Calculated properties

1. Mg2Cd3ZnO6 (space group P2/m), -1% uniaxial strain along [010]: r2SCAN meta-GGA electron effective mass 0.21 electron masses
2. rhombohedral Mg4O7Zn3 (space group R-3m): mBJ electron effective mass 0.46 electron masses
3. trigonal Cd2HgMg3Se6 (space group P3m1), at 8 GPa: SCAN electron effective mass 0.15 electron masses
4. monoclinic IrN2 (space group P21/c), uniaxial strain ε = +0.5% along [010]: DFT (PBEsol) electron effective mass 1.41 electron masses
5. BaSrYTaO6 (space group I-4): HSE06 hybrid DFT (remark: doubtful) electron effective mass 0.78 electron masses
6. triclinic Br4C6F8N2O6 (space group P-1): rVV10 electron effective mass 1.78 electron masses
7. tetragonal ordered Ba0.5Sr0.5Se0.75Te0.25 (space group I4/mmm), at 6 GPa: r2SCAN meta-GGA electron effective mass 0.36 electron masses
8. orthorhombic Al2OTe2 (space group Imm2): SCAN electron effective mass 0.38 electron masses